| formula | symmetry | system | method | remark | result |
|---|---|---|---|---|---|
| 4H-carborundum | - | Ti–vacancy complex (TiSi–VC), in its lowest form at each charge | DFT-HSE06 | the spin is unsure; not checked against measurements | transition level above the valence band top at a hydrostatic volume change of -1.5% (+1/0) 1.311 eV; transition level above the valence band top at a hydrostatic volume change of +1.5% (+1/0) 1.335 eV; transition level above the valence band top at -2% biaxial strain in the (001) plane (+1/0) 1.051 eV; transition level above the valence band top at +2% biaxial strain in the (001) plane (+1/0) 1.430 eV; transition level above the valence band top at -1% strain under uniaxial stress along [100] in the most favourable orientation (+1/0) 1.197 eV; transition level above the valence band top at +1% strain under uniaxial stress along [100] in the most favourable orientation (+1/0) 1.315 eV |
| orthorhombic hafnium dioxide (HfO2) | Pca21 | Mg–Y complex (MgHf–YHf), in its lowest form at each charge | DFT-HSE06 | the pair may not be bound; its two charges lie on unlike sites or axes; not checked against measurements | transition level above the valence band top at a hydrostatic volume change of -1.5% (-1/-3) 1.679 eV; transition level above the valence band top at a hydrostatic volume change of +1.5% (-1/-3) 1.614 eV; transition level above the valence band top at -2% biaxial strain in the (001) plane (-1/-3) 1.749 eV; transition level above the valence band top at +2% biaxial strain in the (001) plane (-1/-3) 1.529 eV; transition level above the valence band top at -1% strain under uniaxial stress along [100] (-1/-3) 1.675 eV; transition level above the valence band top at +1% strain under uniaxial stress along [100] (-1/-3) 1.612 eV |
| hafnium zirconate (HfZrO4) | Pc | Y–vacancy complex (YZr–VO), an ordered alloy, in its lowest form at each charge | DFT-HSE06 | the supercell may bias an open shell's anisotropy; not checked against measurements | transition level above the valence band top at a hydrostatic volume change of -1.5% (+1/0) 3.865 eV; transition level above the valence band top at a hydrostatic volume change of +1.5% (+1/0) 3.906 eV; transition level above the valence band top at -2% biaxial strain in the (001) plane (+1/0) 3.877 eV; transition level above the valence band top at +2% biaxial strain in the (001) plane (+1/0) 3.901 eV; transition level above the valence band top at -1% strain under uniaxial stress along [100] (+1/0) 3.866 eV; transition level above the valence band top at +1% strain under uniaxial stress along [100] (+1/0) 3.904 eV |
| wurtzite aluminium nitride | P63mc | Zn–vacancy complex (ZnAl–VAl), in its lowest form at each charge | DFT-HSE06 | the spin is unsure; its two charges lie on unlike sites or axes; not checked against measurements | transition level above the valence band top at a hydrostatic volume change of -1.5% (0/-1) 1.477 eV; transition level above the valence band top at a hydrostatic volume change of +1.5% (0/-1) 1.550 eV; transition level above the valence band top at -2% biaxial strain in the (001) plane (0/-1) 1.599 eV; transition level above the valence band top at +2% biaxial strain in the (001) plane (0/-1) 1.396 eV; transition level above the valence band top at -1% strain under uniaxial stress along [100] in the most favourable orientation (0/-1) 1.536 eV; transition level above the valence band top at +1% strain under uniaxial stress along [100] in the most favourable orientation (0/-1) 1.491 eV |
| diamond cubic Si | Fd-3m | Ga on Si's site next to Pt on Si's site, in its lowest form at each charge | DFT-HSE06 | - | transition level above the valence band top at a hydrostatic volume change of -1.5% (+1/0) 0.453 eV; transition level above the valence band top at a hydrostatic volume change of +1.5% (+1/0) 0.449 eV; transition level above the valence band top at -2% biaxial strain in the (001) plane in the most favourable orientation (+1/0) 0.265 eV; transition level above the valence band top at +2% biaxial strain in the (001) plane in the most favourable orientation (+1/0) 0.209 eV; transition level above the valence band top at -1% strain under uniaxial stress along [110] in the most favourable orientation (+1/0) 0.351 eV; transition level above the valence band top at +1% strain under uniaxial stress along [110] in the most favourable orientation (+1/0) 0.349 eV |